{"compound": "Mn5CoZn4", "space_group": "P4/mmm", "method": "r²SCAN+rVV10", "N(E) within ~0.2 eV of E_F [states/eV per atom]": 0.439, "spin polarization near the Fermi level [%]": -27.40, "highest spin moment of any atom [μ_B]": 3.889}
{"compound": "monoclinic Sc2Pd3Au4", "space_group": "C2/m", "method": "r²SCAN+SOC", "N(E) within ~0.2 eV of E_F [states/eV per atom]": 0.470}
{"compound": "monoclinic Y2FeC2", "space_group": "C2/m", "method": "DFT (r2SCAN)", "N(E) within ~0.2 eV of E_F [states/eV per atom]": 0.553, "spin polarization near the Fermi level [%]": -11.28, "highest spin moment of any atom [μ_B]": 1.412}
{"compound": "AuGeSb", "space_group": "F-43m", "system": "+3% uniaxial strain along [110]", "method": "hybrid DFT (HSE06)", "N(E) within ~0.2 eV of E_F [states/eV per atom]": 0.197, "average band velocity magnitude at E_F [10⁵ m/s]": 8.903}
{"compound": "Nb (niobium metal)", "method": "DFT (r2SCAN)", "N(E) within ~0.2 eV of E_F [states/eV per atom]": 1.472, "average band velocity magnitude at E_F [10⁵ m/s]": 5.794}
{"compound": "orthorhombic Al4NAs3", "space_group": "Amm2", "system": "under 8 GPa", "method": "DFT (LDA)", "N(E) within ~0.2 eV of E_F [states/eV per atom]": 0.120}
{"compound": "Mo3CoNi2Si3", "space_group": "P3m1", "system": "on the lattice of Nb3CoNi2Si3", "method": "MS-B86bl", "remark": "doubtful", "N(E) within ~0.2 eV of E_F [states/eV per atom]": 0.617}
{"compound": "orthorhombic Lu2ZnNi2", "space_group": "Immm", "system": "-3% [100] uniaxial strain", "method": "hybrid DFT (HSE06)", "N(E) within ~0.2 eV of E_F [states/eV per atom]": 0.487, "energy relative to the unstrained structure [meV atom⁻¹]": 5.015, "σ_uniaxial (tensile > 0) [GPa]": -2.986}